We ran r2SCAN on Ba3Mo2O9 (R-3c) and found that its formation energy is -2.83 eV per atom.
We ran BEEF-vdW on Zn4SnPbTe8 (Amm2) (remark: doubtful: it includes the strain energy of another functional's geometry) and found that its formation energy is -0.28 eV per atom.